Simulation summary

## 4-fold coordinated vacancy with a neighboring La atom in HfO2 at a relative chemical potential Δμ(O) of −3 eV
r²SCAN (Freysoldt) results
thermal trap depth (1st electron): 1.83 eV
U_eff: 0.667 eV